Calculated properties

## GdRhBi (Pnma)
PBE results
total magnetic moment per atom: 0.0 μ_B/atom

## Be2Si (No. 225)
HSEsol results
volume per atom: 12 Å3/atom

## BeLiO4V (No. 24)
r2SCAN results
theoretical density: 3.16 g/cc
energy relative to competing phases: 44 meV atom⁻¹
cohesive energy Ec: 5.67 eV atom⁻¹

## C2IrU2 (No. 139)
r2SCAN results
ΔEf: -0.5 eV atom⁻¹